Q: What does r²SCAN+rVV10 give for the reaction La-O + H2O → La-OH + H-O of one molecule with one La-O bond in LaAlO₃ glass (at one 2.5 Å bond picked for a low transition state, with the attacked La bonded to 6 O, and the leaving O to 1 Al and 3 La at angles of 91°, 111° and 141° to the bond, before the molecule comes) (remark: a learned potential made the glass)?
A: The Bader atomic charge Q of the attacked lanthanum centre is 2.17 e and the AIM charge on the departing oxygen atom is -1.52 e.